When ordered MgS<sub>0.2</sub>Te<sub>0.8</sub> [R3m] is calculated with DFT (PBEsol), the incompressibility is 39 GPa.

We ran DFT (PBEsol) on ordered Cs<sub>0.25</sub>K<sub>0.75</sub>HO [P1] and found that its incompressibility is 26 GPa.

When Al<sub>4</sub>Cu<sub>5</sub>W [P4/mmm] is calculated with DFT (PBEsol), the incompressibility is 155 GPa.

When BaSrCuO2Se [I4/mmm] is calculated with SevenNet-0 (machine-learned potential), the incompressibility is 61 GPa.

We ran PET-OMAD-S (machine-learned potential) on Zr<sub>3</sub>B<sub>4</sub> [Immm] and found that its incompressibility is 183 GPa.

When Ga<sub>2</sub>CdPt<sub>2</sub> [P-3m1] is calculated with hybrid DFT (HSE06), the incompressibility is 135 GPa.

When MgTi2Ir3 [P4/mmm] is calculated with DFT (PBEsol), the incompressibility is 182 GPa.

We ran PET-OMAD-S (machine-learned potential) on Zn<sub>6</sub>CuZr<sub>2</sub> [P6/mmm] and found that its incompressibility is 99 GPa.

We ran MACE-MPA-0+D3(BJ) (machine-learned potential) on CrCs<sub>2</sub>F<sub>5</sub> [P4/mmm] and found that its incompressibility is 22 GPa.

When AlGaBN<sub>3</sub> [Imm2] is calculated with PBEsol+D3(BJ)-ATM, the incompressibility is 244 GPa.

We ran DFT (PBEsol) on InHg<sub>2</sub>CuTeS<sub>3</sub> [P1] and found that its incompressibility is 60 GPa.

We ran DFT (PBEsol) on PtBa<sub>2</sub>O<sub>4</sub> [Cmmm] and found that its incompressibility is 90 GPa.